Calculated properties

Crystal	Space group	Theory	Reflectivity for light of wavelength 450 nm [%]	Reflectivity for light of wavelength 550 nm [%]	Reflectivity for light of wavelength 633 nm [%]	Reflectivity for light of wavelength 650 nm [%]
tetragonal Mg2NbPt9	P4/mmm, #123	DFT (r2SCAN)	64	67	65	64
orthorhombic elemental rubidium	Fddd, #70	DFT (r2SCAN)	71	83	86	87
Sr2Pd2Ag3	C2/m	DFT (r2SCAN)	44	47	52	52
hexagonal Sc4SnC2Sb	P-6m2, #187	DFT (r2SCAN)	44	52	54	53
orthorhombic Y2Ni3Si5	Ibam, #72	DFT (r2SCAN)	48	48	49	49
cubic Sc6Mg2O	Fm-3m, #225	DFT (r2SCAN)	40	50	61	61
hexagonal Y4InC2S	P-6m2, #187	DFT (r2SCAN)	26	36	40	41
triclinic Mg4In3Sn2	P-1, #2	DFT (r2SCAN)	83	82	81	81
orthorhombic Sr2Ni3P3	Immm, #71	DFT (r2SCAN)	40	47	45	46
Sc3RhO	Cmcm	DFT (r2SCAN)	36	42	52	52
Ca2Sc4As3O2	I4/mmm	DFT (r2SCAN)	27	20	18	19
cubic Nb3Zn2N	P4_132, #213	DFT (r2SCAN)	52	54	57	56
tetragonal Pd6AlSn	P4/mmm, #123	DFT (r2SCAN)	64	66	64	63
rhombohedral Ca3LaZn8	R3m, #160	DFT (r2SCAN)	66	68	76	77
monoclinic Sc2Ni2Ga	C2/c, #15	DFT (r2SCAN)	50	52	55	56
monoclinic LaYNi	P2_1/m, #11	DFT (r2SCAN)	50	53	54	54